hexagonal Ni3Sn
functional: r²SCAN
remark: doubtful
density of electronic states g(E) within roughly 0.2 eV on either side of the Fermi level: 0.545 states/eV per atom

AlIn3NSb3 (R3m)
functional: PET-OMat-S+D3(BJ) (machine-learned potential)
formation energy from the elements: 0.04 eV atom⁻¹

N2RuTa (P-6m2)
functional: rev-vdW-DF2
density of electronic states g(E) within roughly 0.2 eV on either side of the Fermi level: 0.903 states/eV per atom
Fermi velocity averaged over the Fermi surface: 2.621 10⁵ m/s

TiNiSi (F-43m), -3.6% biaxial strain in the (110) plane
functional: rev-vdW-DF2
remark: without LO-TO splitting
highest optical phonon frequency at Γ: 393 1/cm

GaTe, isolated sheet, +1.5% biaxial strain in its plane
functional: HSE
calculated E_g^dir: 2.394 eV

Y2AlVO7 (Cm)
functional: GGA-PBE
formation energy from the elements: -3.13 eV atom⁻¹

Ge2Si2TiZr (C2)
functional: MACE-MPA-0 (machine-learned potential)
cell volume per atom: 16.2 Å^3/atom

zinc blende ZnS (F-43m), +2% biaxial strain in the (001) plane, other dimensions held
functional: LDA
wavenumber of the lowest-lying optical phonon at the Brillouin zone centre (negative if imaginary): 271.9 1/cm
⟨ε_∞⟩: 6.153
zero-frequency electronic refractive index (directional average): 2.481
lab value: unstrained ZnS (cubic, F-43m): refractive index 2.35 (at 633 nm, bulk); unstrained ZnS (zincblende, F-43m): electronic permittivity 5

Bi2HfSb4Sr (P4/mmm), +3% biaxial strain in the (001) plane, other dimensions held
functional: r²SCAN
remark: doubtful: it includes the strain energy of another functional's geometry
strain energy: -7.690 meV per atom

Mo2O12ReTe (I4mm)
functional: PET-OMAD-S (machine-learned potential)
wavenumber of the lowest-lying optical phonon at the Brillouin zone centre (negative if imaginary): -268.4 1/cm

Mn3Co3Pt2 (P4mm)
functional: LDA
remark: not the ground state; doubtful: it includes the strain energy of another functional's geometry
formation energy from the elements: 0.21 eV atom⁻¹

BaMn2P2 (I4/mmm)
functional: MACE-MPA-0 (machine-learned potential)
cell volume per atom: 18.6 Å^3/atom